DFT results

Calculations on a single Cu adatom on Si-substituted Al(111) (Si in 1/4 of the top layer) with transition-state theory on r2SCAN+rVV10 (remark: not checked against measurements; the adatom is metastable, as it's lower once it enters or rearranges the surface; it's partly embedded in the top layer; the added element's arrangement is assumed; the prefactor is assumed, and may be tenfold off; only a scale, as the barrier is under 3 kT) yield a kex per path, adatom ↔ surface atom (T = 400 °C) of 3.1e+11 s⁻¹.